Computed values

| Compound | Space group | Theory | ΔEf [eV per atom] |
|---|---|---|---|
| C4 Mo1 Re1 W2 | Amm2 | GGA-PBEsol | -0.19 |
| Al1 C1 Li2 | R3m | r²SCAN | 0.05 |